DFT results

Compound & Symmetry & System & Method & Remark & Result \\
\hline
Co3CSn & R-3m & - & PBEsol+DMFT & - & largest screened d-shell local moment in the paramagnetic phase 0.311 μ_B; maximum equal-time d-shell moment 1.431 μ_B; m*/m_band 1.571 \\
Co₄ZrMg & F4̄3m & neutral missing Co atom (v_{Co}), simulation box of 24 atoms & PBEsol+DMFT & - & largest screened d-shell local moment in the paramagnetic phase 0.515 μ_B; maximum equal-time d-shell moment 1.516 μ_B \\
orthorhombic MnCu₂GeS₄ & - & - & PBEsol+DMFT & - & largest screened d-shell local moment in the paramagnetic phase 4.760 μ_B; maximum equal-time d-shell moment 4.786 μ_B \\
RhCrAs & P6̄2m & - & PBEsol+DMFT & not the ground state & largest screened d-shell local moment in the paramagnetic phase 3.850 μ_B; maximum equal-time d-shell moment 4.019 μ_B \\